DFT results

anatase TiO2 in I41/amd was studied in HSEsol, where its calculated band gap equals 3.54 eV. In experiments on it, the band gap is 3.2 eV (anatase, bulk value). Within DFT (r2SCAN), Al₂In₄P₃Sb₃ in Cm, no. 8 (+3% isotropic strain within the (001) plane) (remark: doubtful: so small a gap may close between the k-points) is found to have a calculated band gap of 0.04 eV. Within DFT-PBE, Pt2NCl in P-4m2 is found to have a calculated band gap of 0.00 eV. Within HSE06@PBE, ordered Sn₀.₂₅Ge₀.₇₅S₀.₅Se₀.₅ in Imm2, no. 44 is found to have a calculated band gap of 0.58 eV. Within DFT-PBEsol, ordered Ba₀.₅Ca₀.₅GaBi in P2/m, no. 10 (under uniaxial strain of +2.4% in the [100] direction, other dimensions fixed) is found to have a calculated band gap of 0.00 eV. ordered Mg₀.₄Hg₀.₆Te in Imm2, no. 44 (under +2.25% shear between [100] and [010]) was studied in PBE0@PBE, where its calculated band gap equals 1.73 eV. K2Ag2SeTe in P4mm (+2% biaxial strain in the (001) plane) was studied in hybrid DFT (HSE06), where its calculated band gap equals 1.29 eV. Within r2SCAN0, BiSbSeTe₂ in Cm, no. 8 (+1% isotropic strain within the (001) plane) is found to have a calculated band gap of 1.20 eV.